amorphous InGaZnO_x (In/Ga/Zn molar ratio 3/1/1), In atom (bonded to 5 O; 3.84 Å from the defect) at an O vacancy holding one H (charge +1; as H on metal; the missing O was bonded to 2 In and 1 Ga; nearest metals Ga at 1.8 Å, In at 2.1 Å, In at 2.6 Å, In at 3.2 Å and In at 3.7 Å) by HSE06 on r2SCAN geometries (remark: such values missed their lab check, which had only other elements; a learned potential made the glass) → quadrupole coupling C_Q of ¹¹⁵In 263 MHz
amorphous In-Zn-O with In:Zn = 2:1, In atom (bonded to 5 O; 2.45 Å from the defect) at an O vacancy (charge 0; the missing O was bonded to 3 In and 1 Zn; nearest metals Zn at 1.8 Å, In at 1.8 Å, In at 2.5 Å, In at 2.7 Å and Zn at 3.8 Å) by LAK on r2SCAN geometries (remark: such values missed their lab check, which had only other elements; a learned potential made the glass; the sign means little, as η is near 1) → quadrupole coupling C_Q of ¹¹⁵In -277 MHz
amorphous InGaZnO_x (In/Ga/Zn molar ratio 5/1/6), In atom (bonded to 6 O; 3.36 Å from the defect) at interstitial H (charge -1; as H on metal; nearest metals Zn at 1.6 Å, Zn at 1.7 Å, In at 3.1 Å, In at 3.4 Å and Zn at 3.4 Å) by LAK on r2SCAN geometries (remark: such values missed their lab check, which had only other elements; a learned potential made the glass; usually not the lowest form at this charge; includes a lasting rearrangement of the glass) → quadrupole coupling C_Q of ¹¹⁵In -186 MHz
amorphous In-Ga-O with In:Ga = 1:2, In atom (bonded to 5 O; 3.12 Å from the defect) at an O vacancy holding one H (charge +1; as H on metal; the missing O was bonded to 2 In and 1 Ga; nearest metals Ga at 1.9 Å, In at 2.7 Å, Ga at 3.0 Å, Ga at 3.2 Å and In at 3.2 Å) by LAK on r2SCAN geometries (remark: such values missed their lab check, which had only other elements; a learned potential made the glass) → quadrupole coupling C_Q of ¹¹⁵In 195 MHz
amorphous InGaZnO_x (In/Ga/Zn molar ratio 3/2/1), In atom (bonded to 6 O; 2.85 Å from the defect) at an O vacancy holding two H (charge +2; as one H on metal and a hydroxyl; the missing O was bonded to 3 In and 1 Ga; nearest metals In at 2.1 Å, In at 2.2 Å, Ga at 2.4 Å, In at 2.4 Å and Ga at 3.7 Å) by LAK on r2SCAN geometries (remark: such values missed their lab check, which had only other elements; a learned potential made the glass) → quadrupole coupling C_Q of ¹¹⁵In 201 MHz
amorphous In-Ga-O with In:Ga = 3:1, In atom (bonded to 5 O at 2.09 to 2.23 Å), pristine, quenched model 6 by LAK on r2SCAN geometries (remark: such values missed their lab check, which had only other elements; a learned potential made the glass) → quadrupole coupling C_Q of ¹¹⁵In 169 MHz
InGaZnO4 quenched into the amorphous state at 3 K ps⁻¹, In atom (bonded to 5 O at 2.04 to 2.26 Å), pristine, quenched model 6 by LAK on r2SCAN geometries (remark: such values missed their lab check, which had only other elements; a learned potential made the glass) → quadrupole coupling C_Q of ¹¹⁵In 102 MHz
amorphous InGaZnO_x (In/Ga/Zn molar ratio 2/1/2), In atom (bonded to 5 O at 2.04 to 2.19 Å), pristine, quenched model 7 by r2SCAN with semicore states (remark: such values missed their lab check, which had only other elements; a learned potential made the glass) → quadrupole coupling C_Q of ¹¹⁵In 211 MHz
amorphous In-Ga-O with In:Ga = 1:1, In atom (bonded to 6 O; 3.14 Å from the defect) at an O vacancy (charge +2; the missing O was bonded to 1 In and 2 Ga; nearest metals Ga at 1.8 Å, Ga at 2.3 Å, In at 2.5 Å, In at 3.1 Å and In at 3.4 Å) by LAK on r2SCAN geometries (remark: such values missed their lab check, which had only other elements; a learned potential made the glass) → quadrupole coupling C_Q of ¹¹⁵In -242 MHz
amorphous In-Ga-O with In:Ga = 2:1, In atom (bonded to 7 O at 2.06 to 2.52 Å), pristine, quenched model 7 by r2SCAN with semicore states (remark: such values missed their lab check, which had only other elements; a learned potential made the glass) → quadrupole coupling C_Q of ¹¹⁵In -164 MHz
amorphous InGaZnO_x (In/Ga/Zn molar ratio 5/1/3), In atom (bonded to 6 O; 3.14 Å from the defect) at interstitial H (charge +1; as a hydroxyl; nearest metals Ga at 2.5 Å, In at 2.6 Å, In at 2.6 Å, In at 2.9 Å and In at 3.1 Å) by HSE06 on r2SCAN geometries (remark: such values missed their lab check, which had only other elements; a learned potential made the glass) → quadrupole coupling C_Q of ¹¹⁵In -267 MHz
amorphous InGaZnO_x (In/Ga/Zn molar ratio 4/1/1), In atom (bonded to 6 O; to 5 O without the defect; 2.53 Å from the defect) at interstitial H (charge -1; as a hydroxyl; nearest metals In at 2.5 Å, In at 2.7 Å, In at 2.8 Å, In at 3.2 Å and In at 3.3 Å) by HSE06 on r2SCAN geometries (remark: such values missed their lab check, which had only other elements; a learned potential made the glass; metals trap two of the electrons, and in HSE06 such forms are almost never as stable as charge +1; includes a lasting rearrangement of the glass) → quadrupole coupling C_Q of ¹¹⁵In -194 MHz
amorphous In2O3, In atom (bonded to 6 O; 3.64 Å from the defect) at an O vacancy holding two H (charge +2; as one H on metal and a hydroxyl; the missing O was bonded to 3 In; nearest metals In at 2.2 Å, In at 2.3 Å, In at 2.4 Å, In at 3.2 Å and In at 3.2 Å) by DFT (r2SCAN) (remark: such values missed their lab check, which had only other elements; a learned potential made the glass) → quadrupole coupling C_Q of ¹¹⁵In -206 MHz, field-gradient asymmetry η 0.26
amorphous InGaZnO_x (In/Ga/Zn molar ratio 10/1/1), In atom (bonded to 6 O; 3.85 Å from the defect) (the lower in coupling of 2 such) at an O vacancy (charge +2; the missing O was bonded to 2 In and 1 Zn; nearest metals Zn at 1.7 Å, In at 2.5 Å, In at 2.6 Å, In at 3.4 Å and In at 3.5 Å) by LAK on r2SCAN geometries (remark: such values missed their lab check, which had only other elements; a learned potential made the glass; the sign means little, as η is near 1) → quadrupole coupling C_Q of ¹¹⁵In 129 MHz
amorphous In-Ga-Zn oxide (In:Ga:Zn = 1:4:1), In atom (bonded to 5 O; 3.48 Å from the defect) at interstitial H (charge -1; as a hydroxyl; nearest metals Zn at 2.3 Å, Ga at 2.3 Å, In at 2.5 Å, Ga at 2.8 Å and Ga at 3.0 Å) by HSE06 on r2SCAN geometries (remark: such values missed their lab check, which had only other elements; a learned potential made the glass; metals trap two of the electrons, and in HSE06 such forms are almost never as stable as charge +1; the sign means little, as η is near 1) → quadrupole coupling C_Q of ¹¹⁵In -130 MHz
amorphous In-Zn-O with In:Zn = 5:1, In atom (bonded to 5 O; to 6 O without the defect; 2.20 Å from the defect) at an O vacancy (charge +2; the missing O was bonded to 3 In and 1 Zn; nearest metals In at 2.2 Å, In at 2.3 Å, Zn at 2.7 Å, In at 2.7 Å and In at 3.4 Å) by LAK on r2SCAN geometries (remark: such values missed their lab check, which had only other elements; a learned potential made the glass) → quadrupole coupling C_Q of ¹¹⁵In -193 MHz